First-principles data

When the etch step *Ga + *AsH2 + HCl(g) → *Ga-Cl + AsH3(g) (HCl turning AsH2 into AsH3; once the site has reacted with 2 HCl) on bare GaAs(110) (1.35 nm² cell) is calculated with r2SCAN+rVV10, the Ga-Cl distance at the transition state (a bond that the reaction forms) is 2.41 Å, the As-H distance at the transition state (a bond that the reaction forms) is 1.81 Å, the scissile Cl–H bond length in the transition structure is 1.59 angstrom, the As···Ga distance in the TS, shorter of the two bonds that break is 2.69 angstrom, the transition-state As-Ga bond length, longer of the two bonds broken is 2.78 angstrom and the TS imag. freq. (lower limit) is 447 cm-1.